Calculated properties

r²SCAN gives a (1 0 3) slab of orthorhombic MoSi2 [Pnma] a surface energy per unit area of 2.42 J/m^2.
AMSET without the carriers' screening of phonons (r2SCAN's bands fitted to HSE06's, with spin-orbit coupling) gives Au3NbTe4 [P-43m] (temperature: 900, bands: hse06, carriers: electrons, doping: 19) an AMSET thermopower at n = 10¹⁹ cm⁻³ and T = 900 K of -626 μV K⁻¹, a maximum n-type power factor at 900 K (AMSET) of 26.9 μW/(cm K²), a maximum n-type power factor along the best axis at 900 K (AMSET) of 26.9 μW/(cm K²), a ratio of the maximum n-type power factor along the best axis to the worst-axis power factor at the same carrier concentration (AMSET, 900 K) of 1.0 and a maximum figure of merit zT under electron doping at 900 K using an assumed lattice thermal conductivity of 1.64.
r2SCAN with the gap of HSE06, with independent particles gives trigonal Sr4Mg3Zn5N8 [P3m1] (gap: HSE06, wavelength: 193, period: 100, width: 30, height: 150) a Re(ñ) of the film at 193 nm of 2.12 and a film extinction coefficient at 193 nm of 1.16.
r²SCAN predicts that AgBi2InS5 [C2/m] has a magnetic moment of 0.00 μB/atom.
r2SCAN+rVV10 gives the (10-11) surface of Ta4GeC3 [P63/mmc] a surface energy per unit area of 2.51 J/m^2.
r2SCAN+rVV10 gives tetragonal Ca4SnTe5 [I4/m] a bulk modulus K of 43 GPa.
r²SCAN predicts that CuAl2Si2As5 [P1] has a modulus of rigidity of 48 GPa and a modulus of elasticity of 120 GPa.
r2SCAN+rVV10 predicts that orthorhombic Li3Y4MgSn4Bi4 [Amm2] has an atomic volume of 25.9 Å³ per atom.
r2SCAN+rVV10 predicts that a (2 1 1) slab of cubic Sb5Se8 [F-43m] has a surface energy per unit area of 0.23 J/m^2.
r2SCAN+U predicts that K4Cu3O2(BO3) [P21/m] has an E_f of -1.53 eV atom⁻¹.
PBEsol predicts that AuCdZn2 [Cmcm] has an atomic volume of 16.2 Å³ per atom.
r2SCAN+rVV10 gives trigonal GaAl3As4 [P3m1] an E_f of -0.56 eV atom⁻¹.